Calculated properties

formula & symmetry & functional & result \\
\hline
Sc3CuGa5 & P-62m & r²SCAN & L* (CIELAB colour) 78; CIELAB a* 2; CIELAB b* 0.00; C*_ab 2 \\
Y2GeBr2 & #166 & HSE & theoretical energy band gap 0.56 eV \\
K2B4O5(OH)4 & #60 & r²SCAN & G-modulus 15.1 GPa; Young's modulus of elasticity 39.0 GPa; transverse contraction ratio 0.30; D_calc 2.19 g/cm3; B 30.5 GPa; A_U 1.3 \\
Cs2SrMnBr6 & #164 & r2SCAN+U+rVV10 & average QTAIM atomic volume of Cs 41.0 Å^3; average QTAIM atomic volume of Sr 18.8 Å^3; average QTAIM atomic volume of Mn 12.3 Å^3; average QTAIM atomic volume of Br 40.8 Å^3 \\